r2SCAN+rVV10 gives La4Bi2SbN2 in C2/m a shear modulus of 24.6 GPa, a Young's modulus of 63.6 GPa, a Poisson ratio of 0.29, a density of 7.20 g/cm³, a hydrostatic bulk modulus of 50.2 GPa and a universal anisotropy index of 0.48.
r2SCAN gives MnAuSn2 in P-3m1 a states at the Fermi level of 0.36 per eV per atom.
HSE06 gives RbTlRhCl₆ in P312, no. 149 a calculated band gap of 0.84 eV.
r2SCAN gives Cr₃P in I4̄, no. 82 a states at the Fermi level of 0.24 per eV per atom.
r2SCAN predicts that Ti₉W₄Co in P6₃/mmc, no. 194 has a mean interband ε2 from 800 to 2500 nm of 51.
r2SCAN gives BaIrPdAs2 in I-4m2 a formation energy of -0.72 eV/atom.
r2SCAN+rVV10 predicts that CsBiCdCl6 in P312 has a hole mass (in the ab plane) of 29 m_e and a hole mass (along c) of 35 m_e.
r2SCAN predicts that Pb4P6N12S in I-43m has a gap slope with pressure of -16.5 meV/GPa, a calculated gap slope with log volume of 2.56 eV and a hydrostatic bulk modulus of 155 GPa.
r2SCAN+rVV10 predicts that C₁₅H₁₆ClN₃O₄ in P1̄, no. 2 has a volume of 9.5 Å³/atom.
r2SCAN predicts that CaAg₂V₄O₁₂ in P4/nbm, no. 125 has an elastic constant (C11) of 97.6 GPa, an elastic constant (C12) of 52.2 GPa, an elastic constant (C13) of 48.8 GPa, an elastic constant (C33) of 92.3 GPa, an elastic constant (C44) of 25.5 GPa and an elastic constant (C66) of 26.1 GPa.
r2SCAN+rVV10 shifted to the HSE06 gap gives C₂₀H₁₆Cl₆N₄O₄ in P1̄, no. 2 a refractive index at long wavelengths of 1.95, an electronic permittivity of 3.82, a refractive index at 589 nm of 2.02, a birefringence at long wavelengths of 0.521, a birefringence at 589 nm of 1.165 and an onset of direct absorption at 1 per μm of 1.52 eV.
r2SCAN+U gives SrV₃O₇ in Pnma, no. 62 an electron mass (along c) of 5.7 m_e and an electron mass (along b) of 23 m_e.
r2SCAN+rVV10 gives C₁₅H₁₀N₄ in P1̄, no. 2 an electron density of states mass of 8.4 m_e, an effective density of conduction states at 300 K of 6.1e+20 per cm³, a distance to the next conduction band of 0.16 eV, a hole mass of 6.0 m_e, a hole density of states mass of 8.1 m_e and an effective density of valence states at 300 K of 5.7e+20 per cm³.
r2SCAN gives La₂TaON₃ in Immm, no. 71 an electron density of states mass of 1.1 m_e, an effective density of conduction states at 300 K of 2.9e+19 per cm³, a distance to the next conduction band of 0.59 eV, a hole mass of 0.83 m_e, a hole density of states mass of 1.8 m_e and an effective density of valence states at 300 K of 5.9e+19 per cm³.
r2SCAN predicts that Y₂Ni₃Si in P6₃/mmc, no. 194 has a mean interband ε2 from 800 to 2500 nm of 37.
r2SCAN predicts that RbNaAgF₆ in C2, no. 5 has an electrons per atom (filled shells, Rb 4p) of 6.0, a band centre from the valence band top (filled shells, Rb 4p) of -7.53 eV, an electrons per atom (filled shells, Ag 4d) of 8.6, a band centre from the valence band top (filled shells, Ag 4d) of -4.90 eV, an electrons per atom (filled shells, F 2p) of 5.6 and a band centre from the valence band top (filled shells, F 2p) of -2.41 eV.